{"formula": "cubic AgCu₄In", "sg": "F4̄3m, no. 216", "case": "neutral missing Cu atom (V(Cu)), 24-atom cell, from the pure elements", "xc": "DFT (PBEsol)", "E_f [eV]": 0.9}
{"formula": "Pd5Ag2", "sg": "C2/c", "case": "Pb substituting for Ag, 12.5% Pb", "xc": "v2-sregTM", "electronic DOS in a window of about ±0.4 eV centered on the Fermi energy [states/eV per atom]": 1.205}
{"formula": "Ce2In", "sg": "P63/mmc", "xc": "DFT (PBEsol)", "magnetization M [μB per atom]": 0.8}
{"formula": "tetragonal Y₂Au₂In", "sg": "P4/mbm, no. 127", "case": "neutral missing Y atom (V(Y)), 30-atom cell", "xc": "DFT (r2SCAN)", "mean radial displacement of the defect's first coordination shell (positive outward) [Å]": -0.051, "largest displacement magnitude among host-lattice atoms [Å]": 0.138}
{"formula": "rhombohedral Na₂LiTlCl₆", "sg": "R3, no. 146", "case": "neutral missing Cl atom (V(Cl)) (site 1 of 2), 40-atom cell", "xc": "hybrid DFT (HSE06)", "calculated largest gap near E_F [eV]": 2.646, "calculated E_LUMO − E_HOMO [eV]": 1.064, "total spin magnetic moment of the cell [μ_B]": 1, "largest single-site spin moment (m_max) [μ_B]": 0.295}
{"formula": "orthorhombic La₂Ni₂Zn", "sg": "Immm, no. 71", "case": "(100)-oriented surface, 6.5 Å film", "xc": "hybrid DFT (HSE06)", "electronic DOS in a window of about ±0.2 eV centered on the Fermi energy [states/eV per atom]": 0.592}
{"formula": "rhombohedral Hf₃Zr₄N₇", "sg": "R3, no. 146", "case": "neutral missing Zr atom (V(Zr)) (site 2 of 2), 28-atom cell, from the pure elements", "xc": "DFT (PBEsol)", "remark": "doubtful", "E_f [eV]": 2.7}
{"formula": "Ga2Te5", "sg": "I4/m", "case": "Pt substituting for Ga, 1 in 8", "xc": "hybrid DFT (HSE06)", "remark": "doubtful: it includes the strain energy of another functional's geometry", "substitution energy [eV]": 1.9}
{"formula": "cubic HfTiRu₆C", "sg": "F4̄3m, no. 216", "xc": "MACE-MPA-0 (machine-learned potential)", "polycrystalline shear modulus in the Voigt-Reuss-Hill approximation [GPa]": 83.22, "VRH-averaged elastic modulus E [GPa]": 224.6, "highest zone-center phonon frequency of the computed cell [1/cm]": 564.5, "formation energy referenced to the Fm3̄m phases of Hf₂Ru₆C and Ti₂Ru₆C [meV per atom]": 11.63, "Poisson's ratio (Voigt–Reuss–Hill average)": 0.349, "polycrystalline longitudinal sound velocity [km/s]": 5.675}
{"formula": "orthorhombic Ti₄AgAu₅", "sg": "Cmmm, no. 65", "xc": "DFT (r2SCAN)", "remark": "doubtful: the cells may be in different spin or electronic states, so their differences needn't come from the stated change", "Ag–neighbour distance averaged over the 10 closest atoms [Å]": 2.862}
{"formula": "orthorhombic Nb₂Au", "sg": "Fmmm, no. 69", "xc": "HSE12", "electronic DOS in a window of about ±0.4 eV centered on the Fermi energy [states/eV per atom]": 0.446, "polycrystalline shear modulus in the Voigt-Reuss-Hill approximation [GPa]": 35.01, "VRH-averaged elastic modulus E [GPa]": 98.88, "Poisson's ratio (Voigt–Reuss–Hill average)": 0.412, "polycrystalline longitudinal sound velocity [km/s]": 4.387, "speed of sound (shear waves, polycrystal) [km/s]": 1.696}
{"formula": "Hf₃ZrS₈", "case": "substitutional Te on the S site (Te(S)) (next to 2 Hf and 1 Zr) in a sheet, 1 in 24", "xc": "TPSS", "calculated largest gap near E_F [eV]": 1.098, "calculated E_LUMO − E_HOMO [eV]": 1.098}
{"formula": "tetragonal Mg₃VRh₄", "sg": "P4/mmm, no. 123", "xc": "PET-OMat-S (machine-learned potential)", "V/N [Å^3/atom]": 15}
{"formula": "CaNiAgGe", "sg": "P4/nmm", "case": "Ga substituting for Ge, 1 in 8", "xc": "hybrid DFT (HSE06)", "substitution energy [eV]": 0.2}
{"formula": "rhombohedral CuGeAsTe", "sg": "R3m, no. 160", "case": "neutral missing Ge atom (V(Ge)), 28-atom cell", "xc": "r²SCAN+SOC", "electronic DOS in a window of about ±0.4 eV centered on the Fermi energy [states/eV per atom]": 0.350}
{"formula": "trigonal BeTlSbCl₆", "sg": "P3, no. 143", "case": "nanosheet, 1 layer", "xc": "hybrid DFT (HSE06)", "remark": "doubtful: it includes the strain energy of another functional's geometry", "heat of formation [eV/atom]": -1.1}
{"formula": "orthorhombic Mo₂N", "sg": "Pmmn, no. 59", "case": "(100)-oriented surface, 5.7 Å film", "xc": "DFT (r2SCAN)", "surface energy [J/m²]": 2.7}
{"formula": "BaFe2Se4", "sg": "I4/m", "case": "(100) surface, 11.5 Å film", "xc": "DFT (PBEsol)", "remark": "doubtful", "surface energy [J/m²]": 0.3}
{"formula": "triclinic MgZn₃Ga₂P₂N₈", "sg": "P1, no. 1", "xc": "r²SCAN+D3(BJ)-ATM", "m_e* [m_e]": 0.31}
{"formula": "tetragonal CoPt₆Sn", "sg": "P4/mmm, no. 123", "case": "neutral missing Pt atom (V(Pt)) (next to 2 Co, 8 Pt and 2 Sn), 32-atom cell", "xc": "DFT (r2SCAN)", "remark": "doubtful", "total spin magnetic moment of the cell [μ_B]": 0.204}
{"formula": "tetragonal HfZr₂Ag", "sg": "P4/mmm, no. 123", "case": "(110)-oriented surface, 4.4 Å film", "xc": "DFT (r2SCAN)", "surface energy [J/m²]": 1.6}
{"formula": "Ca2MgPAs", "sg": "Cmc21", "case": "(110) surface, 12.2 Å film", "xc": "hybrid DFT (HSE06)", "calculated minimum direct energy gap [eV]": 1.435}
{"formula": "MnP-type PdGe", "case": "(110)-oriented surface, 9.1 Å film", "xc": "DFT (PBEsol)", "electronic DOS in a window of about ±0.2 eV centered on the Fermi energy [states/eV per atom]": 0.353}
{"formula": "orthorhombic MgSiN₂", "case": "substitutional Ge on the N site (Ge(N)) (site 2 of 2), 1 in 16", "xc": "optB88-vdW", "remark": "doubtful: it includes the strain energy of another functional's geometry", "substitution energy [eV]": 7.0}